Computed values

Q: What does r2SCAN+rVV10 give for Te(SiMe3)2 adsorbed on bare Cu(111) (coverage 0.67 per nm², intact)?
A: The deformation energy of the surface is 0.05 eV, the deformation energy of the adsorbate is 0.13 eV, the interaction energy of the deformed adsorbate and surface is -1.74 eV and the nonlocal dispersion term of the adsorption energy is -0.77 eV.

Task: estimate the r2SCAN+rVV10 result for ReO3Me adsorbed on α-cristobalite SiO2(101) with 4.9 single silanols per nm² (coverage 0.61 per nm², intact).
Answer: deformation energy of the surface 0.20 eV, deformation energy of the adsorbate 0.13 eV, interaction energy of the deformed adsorbate and surface -1.03 eV and nonlocal dispersion term of the adsorption energy -0.25 eV

Task: estimate the r2SCAN+rVV10 result for aniline adsorbed on bare NiSi(010), in the setting Pnma, whose b is the shortest axis (coverage 0.89 per nm², intact) (remark: the thin slab distorts; the surface is metastable, as it has a lower form).
Answer: deformation energy of the surface 0.48 eV, deformation energy of the adsorbate 3.01 eV, interaction energy of the deformed adsorbate and surface -5.78 eV and nonlocal dispersion term of the adsorption energy -0.65 eV

Task: estimate the r2SCAN+rVV10 result for SiH2(NHtBu)2 adsorbed on amorphous Al2O3 with 7.2 F per nm² (coverage 0.45 per nm², intact) (remark: one small patch, and a learned potential made the glass; the surface is metastable, as it has a lower form; a bond of the surface opens).
Answer: deformation energy of the surface 1.28 eV, deformation energy of the adsorbate 0.55 eV, interaction energy of the deformed adsorbate and surface -3.81 eV and nonlocal dispersion term of the adsorption energy -0.61 eV

Task: estimate the r2SCAN+rVV10 result for InMe3 adsorbed on β-Si3N4(0001) with 6.0 F and 6.0 NH per nm² (coverage 0.67 per nm², intact).
Answer: deformation energy of the surface 0.02 eV, deformation energy of the adsorbate 0.01 eV, interaction energy of the deformed adsorbate and surface -0.62 eV and nonlocal dispersion term of the adsorption energy -0.32 eV

Task: estimate the r2SCAN+rVV10 result for SiF2 at the mono-H-terminated Si(111) surface, one H per topmost Si (coverage 0.87 per nm², intact).
Answer: deformation energy of the surface 0.04 eV, deformation energy of the adsorbate 0.01 eV, interaction energy of the deformed adsorbate and surface -0.34 eV, nonlocal dispersion term of the adsorption energy -0.14 eV, zero-point energy change on adsorption 0.02 eV and highest harmonic wavenumber of the adsorbate 817 cm-1

Task: estimate the r2SCAN+rVV10 result for O2 on Ru(0001) with every fcc hollow filled by H (coverage 0.99 per nm², intact) (remark: at best metastable, as a reacted form is lower in r2SCAN+rVV10; a bond of the surface opens).
Answer: deformation energy of the surface 1.03 eV, deformation energy of the adsorbate 0.95 eV, interaction energy of the deformed adsorbate and surface -2.62 eV, nonlocal dispersion term of the adsorption energy -0.21 eV, zero-point energy change on adsorption 0.06 eV and highest harmonic wavenumber of the adsorbate 850 cm-1

Q: What does r2SCAN+rVV10 give for CHF3 adsorbed on the amorphous InGaZnO4 surface carrying 6.9 OH per square nanometre (coverage 0.86 per nm², intact) (remark: one small patch, and a learned potential made the glass; the surface is metastable, as it has a lower form)?
A: The deformation energy of the surface is 0.18 eV, the deformation energy of the adsorbate is 0.02 eV, the interaction energy of the deformed adsorbate and surface is -0.71 eV, the nonlocal dispersion term of the adsorption energy is -0.20 eV, the zero-point energy change on adsorption is 0.02 eV and the highest harmonic wavenumber of the adsorbate is 3183 cm-1.

Task: estimate the r2SCAN+rVV10 result for OH on fluorinated monoclinic HfO2(-111) with 18.3 F/nm² (coverage 0.76 per nm², intact) (remark: the surface is metastable, as it has a lower form; a bond of the surface opens).
Answer: deformation energy of the surface 3.74 eV, deformation energy of the adsorbate 0.01 eV, interaction energy of the deformed adsorbate and surface -4.65 eV, nonlocal dispersion term of the adsorption energy 0.03 eV, zero-point energy change on adsorption 0.16 eV and highest harmonic wavenumber of the adsorbate 3784 cm-1

Task: estimate the r2SCAN+rVV10 result for Hf(OiPr)4 adsorbed on bare W(110) (coverage 0.67 per nm², intact).
Answer: deformation energy of the surface 0.57 eV, deformation energy of the adsorbate 3.40 eV, interaction energy of the deformed adsorbate and surface -7.93 eV and nonlocal dispersion term of the adsorption energy -1.58 eV

Q: What does r2SCAN+rVV10 give for (benzene)(1,3-cyclohexadiene)ruthenium adsorbed on bare θ-TaN(0001), ending in Ta (coverage 1.12 per nm², intact) (remark: the program warned about an electronic state; partly dissociated, with a bond stretched by over 18%; the surface is metastable, as it has a lower form)?
A: The deformation energy of the surface is 0.58 eV, the deformation energy of the adsorbate is 7.00 eV, the interaction energy of the deformed adsorbate and surface is -13.18 eV and the nonlocal dispersion term of the adsorption energy is -1.29 eV.

Task: estimate the r2SCAN+rVV10 result for H2S adsorbed on GaAs(100)-(2×2), ending in As-S pairs (coverage 0.78 per nm², intact).
Answer: deformation energy of the surface 0.00 eV, deformation energy of the adsorbate 0.00 eV, interaction energy of the deformed adsorbate and surface -0.38 eV, nonlocal dispersion term of the adsorption energy -0.15 eV, zero-point energy change on adsorption 0.04 eV and highest harmonic wavenumber of the adsorbate 2675 cm-1

Task: estimate the r2SCAN+rVV10 result for SiHCl3 adsorbed on H-terminated Ge(100)-(2×1) with one H per dimer atom (coverage 0.78 per nm², intact).
Answer: deformation energy of the surface 0.02 eV, deformation energy of the adsorbate 0.00 eV, interaction energy of the deformed adsorbate and surface -0.34 eV, nonlocal dispersion term of the adsorption energy -0.29 eV, zero-point energy change on adsorption 0.01 eV and highest harmonic wavenumber of the adsorbate 2302 cm-1

Q: What does r2SCAN+rVV10 give for AlMe3 adsorbed on hydroxylated anatase TiO2(001), with 4.7 terminal OH per nm² (coverage 0.78 per nm², intact) (remark: the real surface's reconstruction is left out; at best metastable, as a reacted form is lower in r2SCAN+rVV10)?
A: The deformation energy of the surface is 0.30 eV, the deformation energy of the adsorbate is 0.37 eV, the interaction energy of the deformed adsorbate and surface is -2.04 eV and the nonlocal dispersion term of the adsorption energy is -0.28 eV.

Task: estimate the r2SCAN+rVV10 result for SiH2(NEt2)2 adsorbed on 4H-SiC(0001), with one OH on each top Si atom (coverage 0.56 per nm², intact) (remark: an idealized termination).
Answer: deformation energy of the surface 0.01 eV, deformation energy of the adsorbate 0.07 eV, interaction energy of the deformed adsorbate and surface -0.74 eV and nonlocal dispersion term of the adsorption energy -0.54 eV

Q: What does r2SCAN+rVV10 give for dicobalt hexacarbonyl tert-butylacetylene adsorbed on a free monolayer of h-BN (coverage 0.74 per nm², intact)?
A: The deformation energy of the surface is 0.02 eV, the deformation energy of the adsorbate is 0.01 eV, the interaction energy of the deformed adsorbate and surface is -0.73 eV and the nonlocal dispersion term of the adsorption energy is -0.55 eV.

Q: What does r2SCAN+rVV10 give for SiMe4 adsorbed on bare Ni(111) (coverage 1.20 per nm², intact)?
A: The deformation energy of the surface is 0.00 eV, the deformation energy of the adsorbate is 0.01 eV, the interaction energy of the deformed adsorbate and surface is -0.52 eV and the nonlocal dispersion term of the adsorption energy is -0.38 eV.

Task: estimate the r2SCAN+rVV10 result for adsorbed HfCl4 on hydroxylated bixbyite-type In2O3(111), 3.4 bridging OH/nm² (coverage 0.56 per nm², intact) (remark: at best metastable, as a reacted form is lower in r2SCAN+rVV10; a bond of the surface opens).
Answer: deformation energy of the surface 2.85 eV, deformation energy of the adsorbate 2.23 eV, interaction energy of the deformed adsorbate and surface -8.17 eV, nonlocal dispersion term of the adsorption energy -0.59 eV, zero-point energy change on adsorption 0.02 eV and highest harmonic wavenumber of the adsorbate 337 cm-1

Q: What does r2SCAN+rVV10 give for SiCl4 adsorbed on hydroxylated wurtzite ZnO(10-10), with 3.0 terminal OH, 3.0 bridging OH and 3.0 H2O per nm² (coverage 0.75 per nm², intact) (remark: partly dissociated, with a bond stretched by over 18%; at best metastable, as a reacted form is lower in r2SCAN+rVV10; a bond of the surface opens)?
A: The deformation energy of the surface is 3.66 eV, the deformation energy of the adsorbate is 4.86 eV, the interaction energy of the deformed adsorbate and surface is -9.39 eV, the nonlocal dispersion term of the adsorption energy is -0.63 eV, the zero-point energy change on adsorption is 0.03 eV and the highest harmonic wavenumber of the adsorbate is 677 cm-1.

Q: What does r2SCAN+rVV10 give for GeCl4/NH-terminated TiN(111), NH filling the next N layer (coverage 1.08 per nm², intact) (remark: an idealized termination; at best metastable, as a reacted form is lower in r2SCAN+rVV10)?
A: The deformation energy of the surface is 0.03 eV, the deformation energy of the adsorbate is 0.31 eV, the interaction energy of the deformed adsorbate and surface is -0.99 eV, the nonlocal dispersion term of the adsorption energy is -0.33 eV, the zero-point energy change on adsorption is -0.03 eV and the highest harmonic wavenumber of the adsorbate is 394 cm-1.

Q: What does r2SCAN+rVV10 give for adsorbed MoO2Cl2 on hydroxylated bixbyite-type Y2O3(111), 3.1 bridging OH/nm² (coverage 0.52 per nm², intact) (remark: at best metastable, as a reacted form is lower in r2SCAN+rVV10)?
A: The deformation energy of the surface is 1.27 eV, the deformation energy of the adsorbate is 1.67 eV, the interaction energy of the deformed adsorbate and surface is -5.97 eV, the nonlocal dispersion term of the adsorption energy is -0.41 eV, the zero-point energy change on adsorption is 0.03 eV and the highest harmonic wavenumber of the adsorbate is 932 cm-1.

Q: What does r2SCAN+rVV10 give for PH3 adsorbed on a bare Si0.5Ge0.5(100) slab, p(2×2), dimers buckled (coverage 0.82 per nm², intact) (remark: one random arrangement of the alloy)?
A: The deformation energy of the surface is 0.17 eV, the deformation energy of the adsorbate is 0.15 eV, the interaction energy of the deformed adsorbate and surface is -1.59 eV, the nonlocal dispersion term of the adsorption energy is -0.17 eV, the zero-point energy change on adsorption is 0.09 eV and the highest harmonic wavenumber of the adsorbate is 2459 cm-1.

Q: What does r2SCAN+rVV10 give for dimethylamine (DMA) on clean Rh(111) (coverage 1.01 per nm², intact)?
A: The deformation energy of the surface is 0.08 eV, the deformation energy of the adsorbate is 0.03 eV, the interaction energy of the deformed adsorbate and surface is -1.72 eV and the nonlocal dispersion term of the adsorption energy is -0.40 eV.

Q: What does r2SCAN+rVV10 give for EtCOOH adsorbed on bare Cu2O(111) (coverage 0.81 per nm², intact)?
A: The deformation energy of the surface is 0.44 eV, the deformation energy of the adsorbate is 0.32 eV, the interaction energy of the deformed adsorbate and surface is -2.41 eV and the nonlocal dispersion term of the adsorption energy is -0.27 eV.

Q: What does r2SCAN+rVV10 give for HfCp(NMe2)3 adsorbed on bare Ta(110) (coverage 0.81 per nm², intact)?
A: The deformation energy of the surface is 0.76 eV, the deformation energy of the adsorbate is 2.24 eV, the interaction energy of the deformed adsorbate and surface is -6.17 eV and the nonlocal dispersion term of the adsorption energy is -1.31 eV.